Calculated properties

Compound & System & Functional & Lowest vibrational frequency in the harmonic approximation [cm-1] \\
\hline
gaseous Sn(tBu)2(OAc)2 & from the P21/c polymorph, 4 formula units per primitive cell & rev-vdW-DF2 & 20 \\
gaseous Al2(tmeda)(Me)6 & from the crystal with space group P21/c, 2 formula units per primitive cell & rev-vdW-DF2 & 12 \\